Computed values

crystal & space group & method & incompressibility [GPa] \\
\hline
ZrCu2Sn & Fm-3m, no. 225 & PET-MAD-S 1.6 (machine-learned potential) & 119 \\
ZrScRh10 & C2/m & MACE-MPA-0 (machine-learned potential) & 214 \\